Relaxed structures from a DFT study of the reaction NiCp(NO)* → Ni(cyclo[CCHCHCHCH])(NO)* + H* on Ni/Si-terminated NiSi(111) precovered with 5.2 CH3 per nm²

They can include metastable forms and reference structures, such as a clean host or a free molecule. Learned potentials proposed many of the starting structures, and made any amorphous part.

A slab (C6H18Ni42Si48), relaxed in rev-vdW-DF2 with the first 51 atoms held:
114
Lattice="12.2077 0 0 -3.6401 9.4845 0 0 0 25" pbc="T T F"
Si 10.925 0.632 6
Si 5.643 3.794 6
Si 0.36 6.955 6
Ni 10.224 2.833 6.214
Ni 4.942 5.995 6.214
Ni -0.341 9.156 6.214
Si 5.426 0.475 6.349
Si 0.144 3.637 6.349
Si 7.069 6.798 6.349
Si 1.746 1.488 6.425
Si 8.671 4.65 6.425
Si 3.389 7.811 6.425
Ni 3.874 2.291 6.56
Ni -1.409 5.453 6.56
Ni 5.516 8.614 6.56
Si 8.455 1.331 6.774
Si 3.172 4.492 6.774
Si -2.11 7.654 6.774
Ni 6.365 2.25 7.511
Ni 1.083 5.412 7.511
Ni 8.008 8.573 7.511
Ni -0.119 1.743 7.78
Ni 6.806 4.905 7.78
Ni 1.523 8.066 7.78
Si 9.998 2.662 8.517
Si 4.716 5.824 8.517
Si -0.567 8.985 8.517
Ni 2.372 1.702 8.731
Ni 9.297 4.863 8.731
Ni 4.015 8.025 8.731
Si 6.102 0.357 8.942
Si 4.499 2.505 8.866
Si 0.82 3.518 8.942
Si -0.783 5.667 8.866
Si 7.745 6.68 8.942
Si 6.142 8.828 8.866
Ni 8.229 1.16 9.077
Ni 2.947 4.321 9.077
Ni -2.336 7.483 9.077
Si 0.603 0.2 9.291
Si 7.528 3.361 9.291
Si 2.246 6.522 9.291
Ni 10.721 1.119 10.028
Ni 5.438 4.28 10.028
Ni 0.156 7.441 10.028
Ni 4.236 0.612 10.296
Ni -1.046 3.773 10.296
Ni 5.879 6.934 10.296
Si 2.147 1.531 11.033
Si 9.072 4.692 11.033
Si 3.789 7.854 11.033
Ni 8.374 6.896 11.215
Ni 6.727 0.6 11.283
Ni 1.44 3.733 11.252
Si 8.875 1.379 11.44
Si 5.175 2.397 11.402
Si -0.081 5.541 11.445
Si -1.696 7.673 11.426
Si 6.827 8.711 11.445
Si 3.577 4.54 11.452
Ni 0.4 0.02 11.564
Ni 7.343 3.203 11.591
Ni 2.065 6.358 11.585
Si 6.618 5.402 11.722
Si 1.341 8.562 11.715
Si -0.336 2.232 11.782
Ni -0.816 9.467 12.581
Ni 9.72 3.152 12.734
Ni 3.315 2.618 12.815
Ni -1.975 5.742 12.818
Ni 4.408 6.243 12.814
Ni 4.939 8.856 12.827
Si 6.545 0.244 13.637
Ni 5.799 2.441 13.573
Si 1.289 3.454 13.632
Ni 0.522 5.701 13.629
Si 8.222 6.601 13.588
Ni 7.419 8.835 13.629
Ni 6.516 4.929 13.83
Ni 1.074 8.22 13.828
Si 0.954 0.091 13.927
Si 9.524 1.136 13.935
Ni -0.49 1.859 13.944
Si -1.073 7.494 13.979
Si 4.34 4.206 14.146
Si 2.581 6.571 14.177
Si 4.146 0.973 14.258
Si 7.854 3.041 14.29
Si -1.035 4.148 14.307
Si 5.916 7.211 14.296
C 4.011 4.144 16.033
C 3.719 0.843 16.113
C 2.553 6.889 16.087
C 7.956 3.301 16.194
C -1.163 4.33 16.199
C 5.939 7.424 16.194
H 2.955 3.963 16.281
H 1.897 7.753 16.277
H -0.284 9.313 16.342
H 2.933 1.559 16.392
H 4.608 3.309 16.422
H 8.165 4.345 16.472
H -1.878 5.125 16.459
H 4.342 5.056 16.541
H 3.528 7.094 16.54
H 6.976 7.662 16.472
H 5.309 8.278 16.487
H 6.968 3.031 16.596
H -0.171 4.627 16.572
H 2.098 6.017 16.579
H 4.612 1.036 16.727
H 8.709 2.647 16.657
H 10.75 3.399 16.699
H 5.633 6.533 16.758
